When Zr₇O₈N₄ in P1 is calculated with GW (G0W0@r²SCAN), the calculated bandgap energy is 4.34 eV.